Within r²SCAN, the aluminum recoil atom in AlSb (space group F-43m, cubic) (one 9.95 eV recoil event along [0.27 -0.77 1] in a 144-atom cell at 0 K, 4-fold coordinated by Sb, launched 48° from the vector to a bonded neighbour, initial line of flight passing 1.1 Å from the Al atom 4.2 Å ahead) (remark: not checked against measurements) is found to have a stored energy E_stored of the displacement damage after structural relaxation of 4.65 eV.
A recoiling Mo atom in MoS2 (2H polytype, bonded to 6 S, 150-atom cell at 0 K, at r2SCAN+rVV10's lattice, kicked along [-1 0.73 0.27 -0.02], 55° from pointing at a bonded neighbour, on a line that passes 0.8 Å from the Mo atom 3.1 Å ahead) was studied in r2SCAN molecular dynamics (remark: not checked against measurements; run without spin, though a magnetic state lies lower), where its stored defect energy after relaxation (42.8 eV PKA) equals 9.20 eV.
Within HSE06 on r2SCAN geometries, the nitrogen recoil atom in Si2N2O (sinoite structure with c < b < a, coordination 3 Si, 200-atom supercell at 0 K, recoil ≈3° away from [100], 59° from the nearest bond vector, path missing the O atom 2.5 Å ahead by 1.1 Å, one trajectory with a 18.8 eV recoil) (remark: not checked against measurements) is found to have a stored energy E_stored of the displacement damage after structural relaxation of 10.49 eV.
The oxygen recoil atom in InGaZnO4 (layered, Ga/Zn ordering, b < a < c, PKA with 2 Ga and 2 Zn nearest neighbours, 182 atoms at 0 K, fired in the [1 -0.3 -0.75] direction, 42° from the closest bond, track passing 0.3 Å from the O atom 2.6 Å ahead) was studied in r2SCAN molecular dynamics (remark: not checked against measurements), where its stored defect energy after relaxation (24.8 eV PKA) equals 5.97 eV.
The antimony recoil atom in Sb2Te3 (tetradymite structure, recoiling atom with 6 Te bonds, 140-atom supercell, 0 K, at the r2SCAN+rVV10 lattice, about 3° off the direction of one bond, heading into that neighbour, 3° from the nearest bond, 54° from the c axis, trajectory line 0.1 Å from the Te atom 3.0 Å ahead, single trajectory, PKA energy 14.3 eV) was studied in PBEsol on r2SCAN geometries (remark: not checked against measurements), where its stored energy E_stored of the displacement damage after structural relaxation equals 2.81 eV.